DFT results

Q: What does r2SCAN+rVV10 give for a tetragonal PbZr0.5Ti0.5O3(001) thin film (space group P4mm) with nickel (001) top and bottom electrodes shorted together (16 cation planes thick, ending in (Zr,Ti)O2 below and PbO above, ordered alloy, fcc Ni strained to fit the film, single domain, polarized toward the top interface, planes counted from the interface that the polarization points away from) (remark: not checked against measurements)?
A: The mean cation Bader charge in cation plane 7 is 2.46 e, the mean cation Bader charge in cation plane 8 is 1.40 e, the mean cation Bader charge in cation plane 9 is 2.46 e, the mean cation Bader charge in cation plane 10 is 1.40 e, the mean cation Bader charge in cation plane 11 is 2.46 e and the mean cation Bader charge in cation plane 12 is 1.40 e.

Task: estimate the r2SCAN+rVV10 result for a short-circuited Ni(001)/wurtzite AlN(0001)/Ni(001) capacitor (8 cation monolayers numbered in the direction of the polarization, single-domain state, abrupt contacts to face-centred cubic Ni strained onto the film) (remark: not checked against measurements; the electrode is strained by up to 5.8%).
Answer: mean cation Bader charge in cation plane 7 2.40 e and mean cation Bader charge in cation plane 8 2.28 e